{"formula": "cyclo[CCHCH2CH2CHCHCH2CH] adsorbed on Pt(111)", "xc": "rev-vdW-DF2", "nearest surface Pt distance from adsorbate C [Å]": 2.05, "longest C-C bond length in the adsorbate [Å]": 1.53}